Computed values

crystal	symmetry	system	theory	result
GaIn2Te3	Immm, no. 71	-	PBE	calculated bandgap 0.00 eV
Al6TaTi	Cmmm, no. 65	neutral Ta-site vacancy, relative to the pure elements, supercell of 32 atoms	PBEsol	formation energy 2.20 eV
Sn3Si4	R3m, no. 160	-	MACE-MPA-0 (machine-learned potential)	modulus of rigidity (Hill average) 26.21 GPa; Young's modulus (Voigt–Reuss–Hill average) 69.84 GPa; elastic tensor component C11 104.1 GPa; elastic tensor component C12 51.56 GPa; elastic tensor component C13 48.43 GPa; elastic tensor component C33 119.8 GPa
NbLaBa2O6(0 1 0)	C2/m, no. 12	12.3 Å thick	PBE	ionization potential 4.97 eV